Task: estimate the r²SCAN+rVV10 result for polar orthorhombic (Pca21) HfO2 with Er on 6.25% of the cation sites and compensating vacancies on 1.56% of the O sites (stress-free, one quasi-random Hf30Er2O63 cell).
Answer: crystallographic density 10.390 g/cm3 and effective polar phonon frequency ω_eff 306 1/cm

Task: estimate the r²SCAN ΔSCF on HSE06 geometries result for an O atom (bonded to 2 Si at 1.63 Å with an angle of 128°; 3.4 Å from the defect's centre; 4.7 Å into the amorphous SiO2 from the interface) at a Si dangling bond (backed by three O) (charge 0; spin moment 1 μB; 3.1 Å into the amorphous SiO2 from the interface) in a stack of SiO2/Si(001) stack (remark: atoms' shifts narrowly missed their lab check; one small model of the interface; the mean of any spin-split line).
Answer: O 1s BE shift vs. the same atom without the defect 0.00 eV

Q: What does DD-PBE0 on r²SCAN geometries give for densified glassy SiO2 with a single Al interstitial (q = +2, midgap Fermi level, mean over the most stable site in each supercell) (remark: not checked against measurements; the glass is a bond-switching model)?
A: The solution energy (atomic Al reference) is -1.96 eV.

Q: What does ωB97M-V/C-PCM//B3LYP-D4 with no outer waters give for the aqueous-phase complex formation equilibrium [Fe(H2O)6]³⁺ + CH3O3S⁻ ⇄ [Fe(CH3O3S)(H2O)5]²⁺ + H2O (ligand, in any protonation state: methanesulfonate) (remark: the same calculation in ωB97M-V/SMD missed its lab check)?
A: The log10 of the association constant at 25 °C is 13.1.

Task: estimate the transition-state theory on optB88-vdW//r²SCAN+rVV10 result for the reaction N-H* + Ru(EtCp)2 → N-Ru(EtCp)* + EtCpH (Ru(EtCp)2 = bis(ethylcyclopentadienyl)ruthenium) at a full inhibitor layer of benzoic acid (bound by PhCOOH + NH2* → C7H5O2* + NH3; 4.3 per nm²) on amorphous Si3N4 with 4.3×10¹⁴ cm⁻² NH2 and 4.3×10¹⁴ cm⁻² NH (at a gas pressure of 10 Pa, in a 1.16 nm² simulation cell) (remark: not checked against measurements; from a constrained structure, not a true saddle; its edge-sharing tetrahedra may be unusually reactive; one patch of a glass that a learned potential made; the final products' energy is unknown; the slab has a lower form; with estimated vibrations).
Answer: common logarithm of the net per-site reaction rate in s⁻¹ at 150 °C, competition from other reactions ignored -109.2, common logarithm of the net per-site reaction rate in s⁻¹ at 250 °C, competition from other reactions ignored -88.6 and common logarithm of the net per-site reaction rate in s⁻¹ at 350 °C, competition from other reactions ignored -74.6

Q: What does rev-vdW-DF2 on r²SCAN+rVV10 geometries give for one triplet O2 molecule in a-SiCN:H (21 at.% H, Si46N32C26H28) (at the minimum-energy site of one simulation cell, centre 2.13 Å from the closest atom of the guest-free glass, closest contact O···H = 2.39 Å) (remark: not checked against measurements; the glass is a bond-switching model; bonds of the glass change; the search can miss sites where the gas takes an electron or reacts; for the intact gas, which may also react with the glass)?
A: The solution energy E_sol (gas-phase reference, negative = bound) is -0.45 eV.

Q: What does ωB97M-V/SMD//B3LYP-D4 give for the reaction of Si(OH)3-OH with the HF2⁻ ion in water that breaks the Si-O bond (no further explicit waters, etchant at 1 mol/L, associative path) (remark: this method missed its lab check; with so few waters the separated reactants lie too high, so the etchant seems too reactive)?
A: The Δ‡G at 25 °C (greatest increase from the reactants or any preceding local minimum) is 35.0 kJ/mol, the log10 of the Eyring rate constant per bond (s⁻¹) at 25 °C and 1 M etchant is 6.7 and the log_10 of the per-bond second-order Eyring rate constant (M⁻¹ s⁻¹) at 25 °C in the dilute limit is 7.9.

Q: What does r2SCAN give for Ta substituting for Al at the Σ5 (210)[001] symmetric tilt grain boundary in L1_2-Al3Sc (1.12 nm² per solute atom) (remark: not checked against measurements)?
A: The Rice-Wang change in work of separation per solute atom, solute at its most stable site on either fracture surface (negative if embrittling) is 0.29 eV, the work of separation with solute minus that without, per area (solute at the most stable site of either fracture surface) is 0.04 J m-2 and the E_seg^FS (substitutional in bulk Al3Sc → lowest-energy site on either fracture surface, negative = bound) is -0.46 eV.

Q: What does r2SCAN give for the recoil ejection of SiH from the surface of hydrogen-terminated Si0.5Ge0.5 (100) in the 2×1 reconstruction with singly capped dimer atoms (kick 25° from the outward normal at a random open azimuth to the group SiH as a whole, which has 3 Si-Ge bonds to the surface and whose Si lies 1.47 Å below the highest atom, 1.22 nm² cell at 0 K)?
A: The mean length of its Si-Ge bonds to the surface (before the kick) is 2.40 Å, the Si-H bond length within the group (before the kick) is 1.49 Å and the initial net Bader charge of the group is 0.30 e.

Q: What does LAK on r²SCAN geometries give for a Ga atom (bonded to 4 O; 3.32 Å from the defect) at interstitial H (charge +1; as a hydroxyl; nearest metals Zn at 2.2 Å, Zn at 2.5 Å, Zn at 2.5 Å, In at 2.7 Å and Zn at 3.1 Å) in amorphous In-Ga-Zn oxide (In:Ga:Zn = 1:1:2) (remark: such values missed their lab check; a learned potential made the glass)?
A: The ⁷¹Ga quadrupolar coupling constant C_Q is -6.5 MHz.

Q: What does ωB97M-V//ωB97X-D3(BJ) give for the gas-phase dissociation InF3(PMe3)⁺ (in loosely held pieces) → InF3 + PMe3⁺ (remark: not checked against measurements)?
A: The dissociation energy (T = 0 K) is 0.43 eV.

Task: estimate the r2SCAN result for a freestanding 0.32-nm-thick (001)-oriented thin film of rhodium silicide (RhSi) (space group Pnma) (4 atomic planes, both surfaces ending in Si 0.93 Å above the adjacent Rh plane as cut, current in the [010] direction at 300 K, from atomic-sphere projections) (remark: the relaxation wasn't fully converged; magnetic here, unlike the bulk, perhaps spuriously; functionals differ widely on its moments).
Answer: proportion of the total ballistic conductance G_bal in atomic plane 1 from the top (a plane of silicon) 10.4 % and proportion of the total ballistic conductance G_bal in atomic plane 2 from the top (a plane of rhodium) 39.6 %